Simulation summary

- GdTa3O9 (P21/m), (10-2) surface, ending in 2 O over 2 O and O: r²SCAN position of filled surface states above the valence band edge 0.84 eV, average surface stress (f$_{xx}$ + f$_{yy}$)/2 (positive in tension) 1.2 N/m
- orthorhombic Sr$_{2}$PO$_{3}$N (Pnma, #62), (001) slab, Sr-terminated, with 2 O beneath: r²SCAN position of filled surface states above the valence band edge 0.14 eV, average surface stress (f$_{xx}$ + f$_{yy}$)/2 (positive in tension) 0.9 N/m